Simulation summary

* amorphous Ta₂O₅ with 4.7 OH groups/nm², C atom (in C2H6AlO; bonded to 2 H, C and Al) of the adsorbed product of the step O-AlEt2* + H2O → O-AlEt(OH)* + C2H6 (earlier: AlEt3 monomer binds at O-H and loses Et as C2H6), coverage 0.79 per nm²: r²SCAN ΔSCF on r²SCAN+rVV10 geometries (remark: its lab check passed, but had no case like this; one small patch, and a learned potential made the glass; the surface is metastable, as it has a lower form; the product may have lower forms) C 1s BE (vs. E_vac of the adsorbate-free surface, one-point calibration to experiment) 287.63 eV
* N substituting for O near the a-Al₂O₃/a-InGa₃Zn₂O₈ interface, 1.2 Å into the amorphous Al2O3 from interface 1, at a site bonded to 2 Al + 1 Ga, Fermi level at the VBM of amorphous InGa3Zn2O8, against N2 molecules and O2 molecules: DFT-r2SCAN (remark: one site in one model; not converged with the cell's size; not checked against measurements) E^f (q = +1) 4.04 eV
* bare (110) surface of RuAl, ordered monolayer of the alcohol C12H26O (R-OH → RO* + ½ H2, R = dodecyl), 3.99 molecules per nm², 1 per cell: optB88-vdW on rev-vdW-DF2 geometries (remark: not checked against measurements; r2SCAN+rVV10's magnetism here may be an artefact; noisy by about 0.05 eV) Φ_bare 4.91 eV
* clean α-Al₂O₃(0001), surface Al atom (bonded to 3 O, and to Cl of the adsorbate; 0.3 Å above the adsorbate-free surface's top heavy atom; one of 3 alike) beside intact adsorbed InCl3, coverage 0.73 per nm²: HSE06 ΔSCF on r²SCAN+rVV10 geometries (remark: its lab check passed, but had no case like this) Al 2p3/2 CLS relative to the substrate component 0.45 eV